clean TiN(100), surface Ti atom (bonded to 5 N, and to S of the adsorbate; 0.1 Å below the adsorbate-free surface's top heavy atom) beside intact adsorbed PhSH, coverage 0.86 per nm² by r2SCAN+rVV10 -> shortest bond length Ti-N 2.06 Å, longest bond length Ti-N 2.13 Å, bond length Ti-S (to the adsorbate) 2.71 Å